LiBeAs (space group P4/nmm), +1% uniaxial strain along [100] by PET-OMat-S (machine-learned potential) -> strain energy per atom 0.654 meV/atom, uniaxial stress (+ tensile, − compressive) 1.453 GPa